Crystal  Space group  Case  Functional  Remark  Defect formation energy [eV]
lithium indate  P4/nmm  v(In) (q = 0) defect, biaxial ε∥ = +1.5%, (001) plane in the ordered lattice's basis, cell size 32 atoms, μi at pure-element values  MACE-MPA-0+D3(BJ) (machine-learned potential)  -  6.00
KLiAgI3  Pmm2  K(Ag) (q = 0) defect, 24-atom supercell, referenced to the pure elements  SevenNet-l3i5+D3(BJ) (machine-learned potential)  -  -2.05
GaAl7As4Sb4  P1  As(Sb) (q = 0) defect (site 2 of 4), 32-atom supercell, referenced to the pure elements  r2SCAN  -  -0.71
eta-Zr4Ru2N  -  Ru(i) (q = 0) defect, 28-atom supercell, referenced to the pure elements  LAK  doubtful: it includes the strain energy of another functional's geometry  5.55
InGaS3  R3c  neutral Ga-on-In antisite, 40-atom cell, from the pure elements  MACE-MPA-0 (machine-learned potential)  -  0.19
GaAlAs2  Pmc2_1  v(Al) (q = 0) defect, 32-atom supercell, referenced to the pure elements  PBE  -  3.73
SnSi13  R3  neutral Si vacancy (site 1 of 5), 42-atom cell, Si-rich  PBEsol  doubtful  2.71
Zr2TiSnN4Cl4  Fmm2  Zr(i) (q = 0) defect, 36-atom supercell, referenced to the pure elements  PBE+D3(BJ)  -  -1.52
Ge3Si13  Cm  v(Ge) (q = 0) defect (site 3 of 3), 32-atom simulation cell, Si-rich chemical potentials  SevenNet-0 (machine-learned potential)  -  2.07
MoWO6  P4mm  v(Mo) (q = 0) defect, 32-atom supercell, referenced to the pure elements  PBEsol  doubtful: it includes the strain energy of another functional's geometry  15.40
GaB2As3  P3m1  Cu(i) (q = 0) defect, 24-atom supercell, referenced to the pure elements  optB88-vdW  doubtful: it includes the strain energy of another functional's geometry  2.99
SnSi5  P3m1  neutral Sn vacancy, 24-atom cell, Sn-rich  PBEsol  doubtful  2.03
NbWS4  P-6m2  v(S) (q = 0) defect (next to 3 W), 24-atom supercell, referenced to the pure elements  revPBE  doubtful: it includes the strain energy of another functional's geometry  3.00
Ga5PAs4  Cm  neutral Ga vacancy (site 2 of 5), 30-atom cell, from the pure elements  r²SCAN+D3(BJ)  doubtful: it includes the strain energy of another functional's geometry  3.72
Zr2NbMoN4  Pmm2  neutral Nb vacancy, 32-atom cell, from the pure elements  LDA  -  1.38
GaAl5P6  P1  neutral P vacancy (site 3 of 6), 48-atom cell, from the pure elements  PBE+D4  doubtful: it includes the strain energy of another functional's geometry  4.38
K2TaNbO6  Amm2  v(O) (q = 0) defect (site 3 of 5), 30-atom supercell, referenced to the pure elements  MACE-MPA-0+D3(BJ) (machine-learned potential)  -  5.19
WMo  Cmme  H(i) (q = 0) defect, 36-atom simulation cell, Mo-rich chemical potentials  PET-OMat-S (machine-learned potential)  -  0.47
alpha-trisilicon tetranitride  -  Si(i) (q = 0) defect, 28-atom simulation cell, N-rich chemical potentials  PBE  doubtful  8.38
SrAu2O4  I41/a  neutral Au vacancy, 28-atom cell, from the pure elements  r2SCAN  -  4.60
AgAl  P-6m2  neutral Ag vacancy, under +0.8% of biaxial strain in the (0001) plane, 36-atom cell, Ag-rich  LDA  doubtful: it includes the strain energy of another functional's geometry  0.73
WMoSi4  C2/m  Mo(W) (q = 0) defect, 36-atom supercell, referenced to the pure elements  rev-vdW-DF2  doubtful: it includes the strain energy of another functional's geometry  -0.47
BAl3P2As2  P3m1  v(As) (q = 0) defect (next to 1 Al and 3 B), 32-atom supercell, referenced to the pure elements  r2SCAN  -  2.21
hcp palladium  P6_3/mmc  N(i) (q = 0) defect, 36-atom supercell, referenced to the pure elements  PET-MAD-S 1.6 (machine-learned potential)  -  0.85
Zn5S4Se  Cm  v(Zn) (q = 0) defect (site 5 of 5), 30-atom supercell, referenced to the pure elements  MACE-MPA-0 (machine-learned potential)  -  3.63
WMoGeSi3  P4mm  Ge(Mo) (q = 0) defect, 24-atom supercell, referenced to the pure elements  PBEsol  -  5.26
Ge3Si  P-1  neutral Ge interstitial, 32-atom cell, Ge-rich  optB88-vdW  doubtful: it includes the strain energy of another functional's geometry  4.38
Cd4Zn2S3Se3  P3m1  v(Cd) (q = 0) defect (site 4 of 4), 36-atom supercell, referenced to the pure elements  PBEsol+D3  doubtful: it includes the strain energy of another functional's geometry  4.36
CuGa2SiN4  P-6m2  neutral Si vacancy, 32-atom cell, from the pure elements  PBE  doubtful: the cell isn't fully relaxed  7.13
Pt5InPb  P4/mmm  In(Pt) (q = 0) defect (12-fold site), 28-atom supercell, referenced to the pure elements  PET-OMat-S (machine-learned potential)  -  -0.11
Cu  Fm-3m  neutral Cu interstitial, 27-atom cell, from the pure elements  r2SCAN  doubtful: it includes the strain energy of another functional's geometry  3.86
Si4C3Ge  Amm2  v(Si) (q = 0) defect (next to 4 C), 48-atom supercell, referenced to the pure elements  PBEsol  -  3.43